copper(I) phosphate (No. 215) by MS0 → cell volume per atom 11 Å³ per atom
Ba3CaPb2O9 (P-3m1) by r²SCAN → density of states within about 0.4 eV of the Fermi energy 0.846 states/eV per atom
In3Ga3N2As4 (No. 156) by PBE0 → calculated direct band gap 0.775 eV
AgRh2CoAl4 (R-3m) by MACE-MPA-0 (machine-learned potential) → formation enthalpy -0.7 eV atom⁻¹
LaMnO3 (P4/mbm) by HSE → magnetization M 0.8 Bohr magnetons per atom
SnSi2O4 (No. 26) by HSE → calculated E_g 0.0 eV
CdZn3PbO6 (No. 160) by SevenNet-l3i5 (machine-learned potential) → lowest optical-branch frequency at the BZ center (negative for an imaginary mode) 42.22 1/cm
GaAl3P3As (No. 156) by GFN1-xTB (tight binding) → B_0 69 GPa
Ta5Ru (No. 12), -1.5% (001) biaxial strain by r²SCAN → unit cell dimension a 10.18 Å, cell parameter along the b axis 3.198 Å, c lattice constant 6.587 Å, density 16.44 g/cm3, mean NN distance 2.770 Å, distance from tantalum to the closest atom in its first coordination shell 2.753 Å
Mo3P2 (No. 127) by r²SCAN → cell volume per atom 14 Å³ per atom
copper tantalum selenide (No. 121) by r²SCAN → density 6.543 g/cm3, mean NN distance 2.415 Å, unit cell dimension a 5.607 Å, c lattice constant 11.10 Å, ⟨d⟩ from the Ta site to its 4 NNs 2.430 Å
2H-vanadium ditelluride by rVV10 → density of states within about 0.2 eV of the Fermi energy 0.339 states/eV per atom, spin polarization near E_F -41.23 %, largest local spin magnetic moment μ_spin 0.978 μ_B
Sn4SSe2Te (P4/mmm) by HISS → calculated E_g 0.0 eV
Cu2ZnPbS4 (No. 40) by GGA-PBEsol → formation enthalpy -0.4 eV atom⁻¹
Ti2W2CoAl7 (Imm2) by SevenNet-l3i5 (machine-learned potential) → cell volume per atom 15 Å³ per atom
CrZn3 (No. 139) by r²SCAN → magnetization M 0.9 Bohr magnetons per atom